First-principles data

We ran r2SCAN+rVV10 on the Sc<sub>3</sub>RhNi<sub>2</sub>Sn<sub>3</sub> (10-10) surface [P-62m, No. 189] (18.8 Å thick film) and found that its surface energy is 1.83 J/m².

We ran MS1 on the (11-20) surface of NaAg2TlSe2 [P-3m1] (8.9 Å film) (remark: doubtful: it includes the strain energy of another functional's geometry) and found that its surface energy is 0.28 J/m².

We ran DFT (PBEsol) on the Au<sub>2</sub>Sn<sub>3</sub> (0001) surface [P6<sub>3</sub>/mmc, No. 194] (6.6 Å thick film) and found that its surface energy is 0.63 J/m².

We ran hybrid DFT (HSE06) on the La<sub>3</sub>Pt<sub>2</sub>NiSn<sub>3</sub> (10-10) surface [P-62m, No. 189] (6.6 Å thick film) (remark: doubtful: it includes the strain energy of another functional's geometry) and found that its surface energy is 1.17 J/m².